First-principles data

formula  symmetry  functional  calculated lowest direct bandgap [eV]  calculated density [g/cm^3]  energy relative to competing phases [meV per atom]
O8 Si1 Te3  Ia-3  HSE06 hybrid DFT  4.85  5.67  119